First-principles data

Crystal	Symmetry	Theory	Remark	Highest phonon wavenumber at q = 0 (without LO–TO splitting) [cm-1]
Ga4PBiSb2	R3m	PET-MAD-S 1.6 (machine-learned potential)	without LO-TO splitting	344